Computed values

When TiO2 (P42/mnm) is measured, the highest zone-centre phonon is 826 cm⁻¹ (rutile, Raman-active B2g mode). rutile TiO2 [P42/mnm] was studied in GFN1-xTB (tight binding) (remark: without LO-TO splitting), where its top zone-centre optical mode equals 668 cm^-1. Within DFT-PBEsol, Hf2WTiO8 [Pm] (-2.4% biaxial strain in the (001) plane) is found to have a longest W–neighbour distance in the first coordination sphere of 2.037 angstrom and a strain along the (001) plane normal of 3.035 %. intermetallic IrAl₅ [R3̄c] (biaxially strained by +0.8% in the (0001) plane) was studied in PET-OMat-S (machine-learned potential), where its strain energy Es equals 1.145 meV atom⁻¹ and its direction-averaged in-plane stress σip (positive for tension) equals 1.467 GPa. HfZr3N4 [C2/m] (-1% uniaxial strain along [100]) was studied in DFT (r2SCAN), where its average DOS within approximately ±0.2 eV of the Fermi level equals 0.310 states/eV per atom, its strain energy Es equals 1.326 meV atom⁻¹ and its uniaxial stress σ (positive in tension) equals -3.460 GPa.